First-principles data

Crystal  Space group  Functional  Remark  Result
BaGaF5  C2/c  DFT (r2SCAN)  -  r2SCAN-calculated gap in the absence of spin-orbit effects 6.80 eV
CrV2Se6  No. 12  r²SCAN+rVV10  -  highest spin moment in any atom-centred sphere 2.57 μ_B
Mo2NCl7  No. 2  r²SCAN+U+rVV10  -  second-order elastic constant C45 -0.1 GPa; second-order elastic constant C46 0.6 GPa; second-order elastic constant C56 0.0 GPa
La2PtAuAl6  No. 99  DFT (r2SCAN)  -  bulk modulus K 95 GPa
TiPd2Zn  No. 59  DFT (r2SCAN)  -  average volume per atom 14.6 Å3/atom
Rb6GeBr8  No. 148  r²SCAN+rVV10  -  electron effective mass m* 3.00 mₑ
ScGeSi  No. 63  DFT (r2SCAN)  -  mean Sc Bader volume 11.0 Å³; mean Ge Bader volume 20.8 Å³; mean Si Bader volume 21.3 Å³
Li3Mg5GeSb3  R3m  DFT (r2SCAN)  -  computed minimum direct energy gap 1.59 eV; computed band-gap energy (incl. SOC) 0.94 eV
BaMn6O12  No. 12  r²SCAN+U shifted to the HSE06 gap  -  long-wavelength refractive index 2.48; ion-clamped dielectric constant 6.16; real part of the complex refractive index at 589 nm 3.01; static electronic birefringence 0.187; birefringence (λ = 589 nm) 0.388; absorption threshold for vertical transitions at α = 1 μm⁻¹ 2.07 eV
TaNbSn  No. 107  DFT (r2SCAN)  -  Vzz at the Ta nucleus -12.1 ×10²¹ V/m²; ηQ(Ta) 0.00; absolute value of eQV_zz/h at the tantalum nucleus 928 MHz; maximum tantalum nuclear quadrupole resonance (NQR) frequency 199 MHz; Vzz at the Nb nucleus -4.98 ×10²¹ V/m²; ηQ(Nb) 0.00
C7H7N5O3  P-1  r²SCAN+rVV10 shifted to the HSE06 gap  -  long-wavelength refractive index 1.83; ion-clamped dielectric constant 3.34; real part of the complex refractive index at 589 nm 1.87; static electronic birefringence 0.395; birefringence (λ = 589 nm) 0.450; Abbe number (νd) 23
Y6AuTe5  No. 12  r²SCAN+rVV10  -  dNN(Y–Au) 2.84 Å; dNN(Y–Te) 3.08 Å
Ca8Rh2Ag  No. 8  DFT (r2SCAN)  metallic, and in good metals electrons carry most of the heat  bulk-to-shear modulus ratio 2.74; longitudinal sound velocity vL 3.60 km/s; shear wave velocity 1.78 km/s; average acoustic velocity 2.00 km/s; Debye temperature (ΘD) 191 K; glass limit of κ_lat 0.41 W/(m K)
Mg2In6Sn  No. 2  DFT (r2SCAN)  -  unscreened intraband plasma energy 6.45 eV; minimum principal-axis bare plasma energy ħω_p,min 5.89 eV; first (lowest) plasmon energy 11.47 eV; localised surface plasmon Q factor (−ε1/ε2) for 633 nm light 1.6; percentage of solar radiation absorbed by an opaque slab 16 %; daylight transmittance of a 10 nm film 14 %
SrYNpO6  No. 163  DFT (r2SCAN)  -  average net Bader charge per Sr atom 1.70 e; average net Bader charge per Y atom 2.23 e; average net Bader charge per Np atom 2.90 e; average net Bader charge per O atom -1.14 e
La2YP2  No. 127  r²SCAN+rVV10  -  imaginary part of the interband dielectric function at 0.5 eV 22; imaginary part of the interband dielectric function at 0.75 eV 28; imaginary part of the interband dielectric function at 1 eV 16; imaginary part of the interband dielectric function at 1.25 eV 12; imaginary part of the interband dielectric function at 1.5 eV 6.9; imaginary part of the interband dielectric function at 2 eV 6.5
TaNi6Zn  No. 123  DFT (r2SCAN)  -  Ta 5d PDOS at EF (states/eV/Ta atom) 0.16; Ni 3d PDOS at EF (states/eV/Ni atom) 0.61; Zn 3d PDOS at EF (states/eV/Zn atom) 0.008
NaCrHf2F11  No. 2  r²SCAN+U  -  electron effective mass m* 50.00 mₑ
LiRaVF6  No. 5  r²SCAN+U  -  me* along [101] 48 mₑ
Mg4Ag3  No. 148  DFT (r2SCAN)  -  Ag 4d electron count per atom (filled states) 9.9; Ag 4d-band center vs. EF (occupied states) -5.38 eV
Ag3SbSe4  No. 121  r²SCAN+rVV10  -  Se 4p-band center vs. EF (occupied states) -3.04 eV
Ba3AgNbS6  R-3c  r²SCAN+rVV10  -  ab-plane hole mass 3.4 mₑ; hole effective mass along the c axis 0.99 mₑ
Cs2UI6  No. 225  r²SCAN+U  -  barycentre of the filled part of the I 5p band referenced to the valence band edge Ev -1.22 eV
RbSmGeSe4  No. 19  r²SCAN+rVV10 shifted to the HSE06 gap  4f levels left out  computed absorption onset relative to the band gap 0.18 eV; absorption threshold for vertical transitions at α = 10 μm⁻¹ 3.15 eV; direct contribution to the absorption coefficient at 589 nm 0.00 per μm; theoretical maximum power conversion efficiency of a 0.5 μm thick solar cell from direct absorption 8.2 %